1. BaCuGa2 [Cmcm], (001) surface, 14.2 Å film: r2SCAN work function Φ 3.01 eV
2. Ba₃AlO₅ [I4/mcm], Cd on the Al site (Cd_Al), site fraction 1/8: vdW-DF2 substitution energy E_sub 8.16 eV
3. ditantalum silicide [I4/mcm], Be on the Si site (Be_Si), x_Be = 25%: MVS density of electronic states g(E) within roughly 0.4 eV on either side of the Fermi level 0.415 states/eV per atom
4. (101̄0) Nb₂CoAl₃ surface [P6₃/mmc], 13.3 Å slab: HSE06 theoretical VBM–CBM gap 0.00 eV